DFT results

- zinc-blende AlP, point defect C_Al, q = +1, without phonon-carrier scattering: PBEsol (partly with r2SCAN force constants) + T-matrix and Boltzmann transport (remark: the same calculation in r2SCAN missed its lab check on dopants that give free carriers; the defect's scattering is probably a little low) phononic thermal conductivity at 300 K with 1 × 10¹⁷ defects per cubic centimeter 82.6 W/m-K, κ_L at 300 K with 1 × 10¹⁸ defects/cm³ 82.0 W/m-K, phonon contribution to the thermal conductivity at 300 K with 1 × 10¹⁹ defects per cm³ 76.9 W/m-K, lattice contribution to the thermal conductivity at 300 K with 1 × 10²⁰ defects per cm³ 54.1 W/m-K, k_L (300 K, defect conc. 1e21 cm⁻³) 25.9 W/m-K
- Mo(110)-(2×1)-O (θ = 1/2, 3-fold hollow sites), I atom (bonded to Hf, and to Mo of the surface) of intact adsorbed HfI4, at a coverage of 0.89/nm²: r2SCAN on r2SCAN+rVV10 geometries I Bader charge (ground state) -0.42 e, final-state Bader charge of I, including the core-hole charge 0.02 e, Bader electron gain ΔN of the adsorbate in response to core ionization (overestimates the transferred charge) 0.66
- hexagonal Ni2Si, DFT-r2SCAN optimised crystal structure: PBEsol + Boltzmann transport with a constant mean free path (remark: the same calculation in r2SCAN missed its lab check; the lattice has imaginary phonons at 295 K in one or more functionals) Hall carrier density at 295 K from the absolute value of the average Hall coefficient 9.76 ×10²² cm⁻³, Hall mobility per nanometre of carrier mean free path (T = 295 K) 0.794 cm² V⁻¹ s⁻¹
- beta-Si3N4 (P63/m), Ge on Si's site next to a vacancy of N, on the N site with 3 Si neighbours at a mean 1.74 Å, net spin 0 μB at charge +1 and 1 μB at charge 0, in a metastable form at charge 0: HSE06 (remark: such energies were too low in their lab check) photon energy of vertical emission on electron capture at charge +1, if radiative 1.48 eV, vertical defect-to-conduction-band transition energy, initial charge 0 3.15 eV, vertical emission energy for radiative hole capture at charge state 0 2.62 eV, Franck-Condon photoionization energy for hole release from charge +1 4.29 eV
- Si(100)-(2×1), with one Cl on each dimer atom, etch step (*Si)2(*SiCl)Si• + SF4(g) → (*Si)2(*SiCl)SiF + SF3(g) (the dangling bond taking F from SF4), 1.18 nm² cell: RPBE//r2SCAN+rVV10 (remark: r2SCAN+rVV10 missed its lab check on barriers; semilocal DFT tends to lower or remove radicals' barriers) intrinsic barrier from the adsorbed state -0.15 eV, E_TS − E_separated reactants 0.42 eV, reverse activation energy from the adsorbed products 2.01 eV, maximum energy climb along the path through desorption, from any state to a later one 0.57 eV
- the gas-phase dissociative ionization e⁻ + Rh(acac)(cod) → Rh(cod) + acac⁺ (rearranged) + 2 e⁻, acac: acetylacetonato, cod: 1,5-cyclooctadiene: PBE0-D3(BJ)//ωB97X-D3(BJ) (remark: not checked against measurements) thermodynamic threshold energy at 0 K 12.59 eV
- amorphous SiO2 (OH/Si = 1/6, modeled as Si36O75H6), one CO molecule, TS geometry at one supercell's bottleneck, centred 2.35 Å from the nearest atom of the empty host, with a closest C–O contact of 2.55 Å: r2SCAN+rVV10 (remark: the glass is a bond-switching model; one of the path's saddles is unconfirmed, so the barrier may be too low) atoms-in-molecules (AIM) net molecular charge -0.02 e, molecular bond distance d_mol 1.137 Å, largest single-atom displacement of the glass network 0.25 Å, energy cost of deforming the glass 0.12 eV
- ring-to-chain isomerization of adsorbed C6 on Si-terminated Mo3Si(110), chain-C6: a chain of bare carbon atoms, ring-C6: a ring of bare carbon atoms: rev-vdW-DF2 (remark: this method missed its lab check) E_TS − E_IS, with the adsorbed reactant as initial state 0.71 eV
- wurtzite BeO (P6_3mc, #186), point defect Cl_O: r²SCAN closest chlorine–beryllium distance, charge state 0 1.96 Å, displacement of Cl from the lattice site in charge state 0 0.04 Å, closest chlorine–beryllium distance, charge state -1 1.95 Å, displacement of Cl from the lattice site in charge state -1 0.04 Å
- clean (110)-oriented RuAl surface, surface Ru atom (bonded to 6 Al and 4 Ru, and to Ga of the adsorbate; level with the adsorbate-free surface's top heavy atom; one of 2 alike) beside reacted GaEt3 (split into C2H5Ga (on Al and Ru) and 2 × C2H5 (on Ru)), at a coverage of 1.00/nm²: RPBE ΔSCF on r2SCAN+rVV10 geometries (remark: its lab check passed, but had no case like this; its calibration, in a metal, may not carry over; other products may be lower) Ru 3d5/2 core-level binding energy relative to E_F (calibrated against one experimental peak) 278.71 eV
- the gas-phase dissociative ionization e⁻ + RuCpH → RuH⁺ + Cp + 2 e⁻: PBE0-D3(BJ)//ωB97X-D3(BJ) (remark: not checked against measurements; a ground state's spin is unsure) thermodynamic threshold energy at 0 K 11.87 eV
- a free-standing (110) film of 4 cation layers cut from rutile (P42/mnm) TiO2, 2×1 cell, with 5 H2O taken up on each face per 38 Å² cell: r2SCAN+rVV10 (remark: not checked against measurements) avg. bond length (cation layer no. 1 from the surface, top/bottom avg.) 1.947 Å, avg. bond length (cation layer no. 2 from the surface, top/bottom avg.) 1.952 Å
- one added water molecule (whole or as two hydroxyls) in amorphous InGaZnO4 of low density (5.24 g/cm³), at a site beside a void where it rests at charge 0 as two hydroxyls, with O bonded to Zn at 1.99 Å, Zn at 2.04 Å, In at 2.25 Å, and O bonded to Zn at 2.02 Å, In at 2.18 Å, Fermi level at the conduction band minimum, against water vapour: HISS (remark: a learned potential made the glass; not checked against measurements, and a related check on crystals missed; without dispersion; one site in one model) energy required to form the defect in charge state 0 -1.02 eV
- Si(OH)3–NHSi(CH3)3 molecule in water, unreacted, with the bond to be attacked shown as a dash: ωB97M-V/SMD//B3LYP-D4 Si(central)–N(leaving) Wiberg index 0.82, partial charge on the central Si from IAO population analysis 1.90 e, leaving-nitrogen IAO charge -1.20 e, HOMO eigenvalue -9.479 eV, E_LUMO (possibly a diffuse state) 0.678 eV
- SiO2 film on the Si(001) substrate in model 2, Si atom (bonded to 2 O at 1.62 to 1.64 Å and 2 Si at 2.31 to 2.42 Å; 0.1 Å into the amorphous SiO2 from the interface) in a stack: HSE06 (remark: one small model of the interface) q_IAO(Si) in the ground state 1.05 e
- perovskite-structured PbTiO3, -1% biaxial strain in the (001) film plane, Cm symmetry, axes of the pseudocubic cell with a ≤ b: PBEsol (remark: the same calculation in r2SCAN+rVV10 missed its lab check; functionals give different space groups; the cell is polar, so this may be a frozen ferroelectric's response; r2SCAN+rVV10 missed a lab check of how strain shifts anatase's soft mode) ω_soft (E ∥ a) 53 cm^-1, polar soft-mode frequency ω_SM along b 53 cm^-1, frequency of the c-polarised soft phonon 54 cm^-1, a-axis soft-mode contribution normalized to the a-axis ionic dielectric constant 0.60, soft-mode fraction of the ionic dielectric constant along b 0.60, relative contribution of the soft mode to the lattice dielectric constant along c 0.83